compound; symmetry; measured; method; shear modulus [GPa]; Young's modulus [GPa]
Ga7SiCN7; R3m, no. 160; -; DFT-r2SCAN; 115; 288
CaGa2SiAs4; I-42m, no. 121; -; DFT-r2SCAN; 18; 48
Nd7B8C8TeSeS3; P1, no. 1; -; r2SCAN+rVV10; 80; 199
In7AlAs8; P-42m; -; r2SCAN+rVV10; 30; 78
HfTaSi; Pnma, no. 62; -; DFT-r2SCAN; 104; 261
Zr6RuSb2; P-62m; -; DFT-r2SCAN; 61; 156
MoB2; R-3m; MoB2 (phase not stated): Young's modulus 569 GPa; DFT-r2SCAN; 229; 546
AgTaS3; Cmcm; -; DFT-r2SCAN; 39; 102